* aqueous etch step in which water breaks the Si-O bond of the Hf-silicate cluster SiF₃-OHf(OH)₃ with the aid of H₃PO₄, 3 added explicit waters, c(etchant) = 1 mol/L, along the associative path: ωB97M-V/C-PCM//B3LYP-D4 (remark: this method missed its lab check; the change with temperature is unreliable; the metal has fewer neighbors than in many solids, so may react far more easily than its film; the metal may hold too few waters; forms with a further bridge, which can be much lower, were left out) log10 of the Eyring rate constant per bond (s⁻¹) at 80 °C and 1 M etchant 3.7, log10 of the Eyring rate constant per bond (s⁻¹) at 160 °C and 1 M etchant 5.2
* the aqueous cleavage of the Ge-H bond of Ge(SiH3)3-H (a cluster model of SiGe) by acid hydrolysis with H3O⁺, 3 further explicit waters, etchant at 1 mol/L, direct path with no adduct: ωB97M-V/C-PCM//B3LYP-D4 (remark: this method missed its lab check; the change with temperature is unreliable; ωB97M-V's barriers for Ge and SiGe are far above those from measured etch rates) log10 of the Eyring rate constant per bond (s⁻¹) at 80 °C and 1 M etchant -11.1, log10 of the Eyring rate constant per bond (s⁻¹) at 160 °C and 1 M etchant -8.1
* the aqueous oxidation of the Si-P bond of Si(OH)3-PH2 (a cluster model of phosphorus-doped silicon) by peracetic acid, 3 further explicit waters, etchant at 1 mol/L, multistep oxidation: ωB97M-V/C-PCM//B3LYP-D4 (remark: this method missed its lab check; the change with temperature is unreliable; B3LYP-D4 and ωB97M-V disagree, so the saddle may be misplaced) log10 of the Eyring rate constant per bond (s⁻¹) at 80 °C and 1 M etchant -1.9
* aqueous cleavage of the Si-N bond of Si(OSi(OH)3)(OH)2-NHSiH3 (a cluster model of nitride with silica on it) by HO2⁻ (keeping its O-O bond), 3 added explicit waters, c(etchant) = 1 mol/L, along the associative path: r2SCAN-D4/SMD//B3LYP-D4 (remark: this method missed its lab check; the change with temperature is unreliable; ωB97M-V's Si-N barriers are far below those from measured etch rates) log10 of the Eyring rate constant per bond (s⁻¹) at 80 °C and 1 M etchant 7.3